Q: What does DFT (LDA) give for the (010) facet of ordered Ga0.5Al0.5Sb in Cm (film 11.2 angstroms in thickness)?
A: The density of states within about 0.2 eV of the Fermi level is 0.291 states/eV per atom.

Q: What does DFT-PBE give for the (100) facet of HfNi2Si2 (hafnium nickel silicide) in I4/mmm (film 5.6 angstroms in thickness)?
A: The density of states within about 0.2 eV of the Fermi level is 0.750 states/eV per atom.

Q: What does DFT-PBEsol give for a (110) thin film of intermetallic CoTi (~8 Å thick, outermost Ti replaced by Ga)?
A: The density of states within about 0.2 eV of the Fermi level is 0.837 states/eV per atom, the spin polarisation near the Fermi level is -3.52 % and the largest spin moment on one atom is 0.439 μB.

Q: What does DFT-PBE give for the (11-20) facet of Bi3Se2S in P-3m1 (film 9.0 angstroms in thickness) (remark: doubtful)?
A: The density of states within about 0.2 eV of the Fermi level is 0.406 states/eV per atom.

Task: estimate the DFT-PBE result for the (110) facet of Heusler LuCu2In (film 7.0 angstroms in thickness).
Answer: density of states within about 0.2 eV of the Fermi level 0.615 states/eV per atom

Task: estimate the DFT-PBEsol result for the (001) facet of intermetallic NaYBi in I4/mmm (film 8.3 angstroms in thickness).
Answer: density of states within about 0.2 eV of the Fermi level 0.598 states/eV per atom

Task: estimate the DFT-PBE result for intermetallic Ag2CuAl2 in Immm.
Answer: density of states within about 0.2 eV of the Fermi level 0.294 states/eV per atom

Q: What does DFT-r2SCAN give for a (11-20) thin film of tantalum nitride (~7 Å thick, outermost Ta replaced by Mo)?
A: The density of states within about 0.2 eV of the Fermi level is 0.342 states/eV per atom, the spin polarisation near the Fermi level is -51.51 % and the largest spin moment on one atom is 0.342 μB.

Task: estimate the WC result for the (001) facet of Ta2NbSi6 (tantalum niobium silicide) in C222 (film 13.1 angstroms in thickness).
Answer: density of states within about 0.2 eV of the Fermi level 0.648 states/eV per atom

Task: estimate the DFT (LDA) result for the (110) facet of BeCo2Si (beryllium cobalt silicide) in Fm-3m (film 5.6 angstroms in thickness).
Answer: density of states within about 0.2 eV of the Fermi level 0.748 states/eV per atom

Task: estimate the PW91 result for the (001) facet of C11b niobium disilicide (film 4.1 angstroms in thickness).
Answer: density of states within about 0.2 eV of the Fermi level 0.735 states/eV per atom

Q: What does PBE+D3(BJ) give for a freestanding sheet of 1T-niobium diselenide (2-layer stack)?
A: The density of states within about 0.2 eV of the Fermi level is 0.569 states/eV per atom.

Q: What does DFT (LDA) give for the (10-10) facet of NiAs-type chromium monotelluride (film 3.5 angstroms in thickness)?
A: The density of states within about 0.2 eV of the Fermi level is 0.347 states/eV per atom, the spin polarisation near the Fermi level is 79.12 % and the largest spin moment on one atom is 4.258 μB.

Task: estimate the DFT (LDA) result for the (001) facet of tin ditelluride in Pa-3 (film 11.2 angstroms in thickness).
Answer: density of states within about 0.2 eV of the Fermi level 0.358 states/eV per atom

Task: estimate the DFT (LDA) result for the (001) facet of intermetallic PdAuSn6Bi2 in P2 (film 5.9 angstroms in thickness) (remark: doubtful).
Answer: density of states within about 0.2 eV of the Fermi level 0.525 states/eV per atom

Task: estimate the rSCAN result for the (0001) facet of hcp gold (film 12.0 angstroms in thickness).
Answer: density of states within about 0.2 eV of the Fermi level 0.298 states/eV per atom

Q: What does DFT-PBE give for TiWGa6 in C2/m?
A: The density of states within about 0.2 eV of the Fermi level is 0.280 states/eV per atom.

Q: What does DFT-PBE give for a (001) thin film of copper (~11 Å thick, outermost Cu replaced by Au)?
A: The density of states within about 0.2 eV of the Fermi level is 0.294 states/eV per atom.

Q: What does DFT (LDA) give for titanium phosphide in P6_3/mmc?
A: The density of states within about 0.2 eV of the Fermi level is 0.355 states/eV per atom.

Task: estimate the DFT-PBEsol result for the (110) facet of titanium nitride (film 7.4 angstroms in thickness).
Answer: density of states within about 0.2 eV of the Fermi level 0.491 states/eV per atom

Q: What does vdW-DF-cx give for CrSeTe in P3m1?
A: The density of states within about 0.2 eV of the Fermi level is 0.510 states/eV per atom, the mean Fermi velocity is 4.482 10⁵ m/s, the spin polarisation near the Fermi level is 52.93 % and the largest spin moment on one atom is 2.609 μB.

Task: estimate the DFT-PBE result for the (100) facet of VNbO4 (vanadium niobium oxide) in I-4m2 (film 5.8 angstroms in thickness).
Answer: density of states within about 0.2 eV of the Fermi level 0.262 states/eV per atom, spin polarisation near the Fermi level 38.36 % and largest spin moment on one atom 1.417 μB

Task: estimate the PBE+D3(BJ) result for NbMo2S3Se3 in Cm.
Answer: density of states within about 0.2 eV of the Fermi level 0.371 states/eV per atom

Q: What does DFT-PBEsol give for the (010) surface of PtPd5Si3 in Amm2 (16.7 Å film)?
A: The density of states within about 0.2 eV of the Fermi level is 0.221 states/eV per atom.